GGA-PBEsol gives MoMnIrGe [F-43m, No. 216] (uniaxial [001] strain of +2%) (remark: doubtful) a density of 12.56 g/cm³, a mean distance to the nearest neighbour of 2.614 Å, a shortest distance from Ir to its first shell of neighbours of 2.614 Å, a longest distance from Ir to its first shell of neighbours of 2.614 Å and a mean transverse strain of -0.712 %.
r²SCAN gives MgMoN2 [R-3m, No. 166] a density of 6.256 g/cm³, a mean distance to the nearest neighbour of 2.138 Å, a lattice constant a of 2.959 Å, a lattice constant c of 15.57 Å and a mean distance from the Mo site to its 6 nearest neighbours of 2.132 Å.
r²SCAN predicts that Mn3Ir13 [Amm2, No. 38] (remark: not the ground state) has a density of 19.65 g/cm³, a mean distance to the nearest neighbour of 2.683 Å, a lattice constant a of 7.688 Å, a lattice constant b of 7.624 Å, a lattice constant c of 7.679 Å and a mean distance from the Mn site to its 12 nearest neighbours of 2.715 Å.
rVV10 gives W2Re2S3Te5 [P3m1, No. 156] a density of 8.780 g/cm³, a mean distance to the nearest neighbour of 2.628 Å, a lattice constant a of 3.464 Å, a lattice constant c of 26.83 Å and a mean distance from the W site to its 6 nearest neighbours of 2.686 Å.
rVV10 gives C4H4I2CdN2 [C2/c, No. 15] a density of 3.525 g/cm³, a mean distance to the nearest neighbour of 1.527 Å, a lattice constant a of 11.22 Å, a lattice constant b of 13.39 Å, a lattice constant c of 7.632 Å and a β of the conventional cell of 132.8 °.
r²SCAN predicts that AlGaIn6N6P2 [Cm, No. 8] has a density of 5.897 g/cm³, a mean distance to the nearest neighbour of 2.103 Å, a lattice constant a of 11.64 Å, a lattice constant b of 7.084 Å, a lattice constant c of 8.440 Å and a β of the conventional cell of 131.1 °.
r2SCAN+D3(BJ) gives V3TaS2Se4Te2 [P3m1, No. 156] a density of 6.278 g/cm³, a mean distance to the nearest neighbour of 2.510 Å, a lattice constant a of 3.395 Å, a lattice constant c of 51.36 Å and a mean distance from the V site to its 6 nearest neighbours of 2.524 Å.
HSE06+D3 predicts that C9H8BrNS [P-1, No. 2] (external pressure of 0.5 GPa) (remark: doubtful: the cells may differ in a second way, such as a distortion that only some of them made, so their differences needn't come from the stated change) has a density of 1.872 g/cm³ and a change in volume of -8.642 %.